Computed values

formula	space group	system	theory	remark	volume per atom [A^3/atom]
VCd3	#221	-1.5% uniaxial strain along [110]	PBEsol	not the ground state; doubtful: the cells may be in different spin or electronic states, so their differences needn't come from the stated change	18.0
CrRuIrGa	R3m	-1% uniaxial strain along [1-100]	PBEsol	-	13.2
Al6N2P3As	#156	-1% biaxial strain in the (0001) plane	PET-OMat-S (machine-learned potential)	-	17.3
AlSeF	#12	-	r²SCAN+D3(BJ)	-	19.0
Mn2CoCd	F-43m	-	r2SCAN	not the ground state; doubtful	14.9
EuCu	#194	-	PBEsol	-	25.9
Li2PtH6	Fm-3m	-	r2SCAN	-	8.2
Hf6CrSn2	#189	+2.4% biaxial strain in the (10-10) plane	PBEsol	-	20.8
VCo4Ga3	#63	at 5 GPa	r2SCAN	-	11.4
Y3Sc3AsTe5	#8	-	HSE06	-	26.5
Na3BrI2	#44	-	PET-OMAD-S (machine-learned potential)	-	40.7
Au2InBi	P4/mmm	-1.5% uniaxial strain along [100]	HSE06	doubtful: the k-mesh, or the interpolation on it, may be too coarse	24.7
Hf2TaCoSi4	#25	-	PBEsol	-	15.2
Nb3Cu5	#123	-	r2SCAN	-	14.0
Nb2CoAl3	#65	-	PET-OMat-S (machine-learned potential)	-	15.4
LuNb2Al4	#139	-	HSE06	-	18.2
MnFeSn	Pnma	-	MACE-MPA-0 (machine-learned potential)	-	15.4
Yb2FeH6	#225	-	r2SCAN	-	8.9
LaN2	Fm-3m	-	r²SCAN-L	-	16.6
Cu2ZnGeTe4	#40	+0.75% uniaxial strain along [010]	SG4	-	26.6
WMoAs2Br2	P3m1	-	r²SCAN+rVV10	-	20.6
NbPtS2TeSe	#1	P1 order with 80% unlike pairs	rev-vdW-DF2	-	21.6
Cr2FeNi3	#123	-	PBEsol	-	10.7
Li9BiSb2	#71	+1.5% biaxial strain in the (001) plane	HSE06	-	18.2